crystal & case & functional & remark & thermodynamic transition level ε(+1/0) relative to the valence band maximum of amorphous Al₂O₃ [eV] \\
\hline
oxygen vacancy with incorporated sulfur near the interface between amorphous Al₂O₃ and the amorphous SiO₂ beneath it & 0.6 Å into the a-Al₂O₃ from interface 1 & HISS & one site in one model; a metastable level in HSE06; the same calculation in HSE06 missed its lab check & 1.81 \\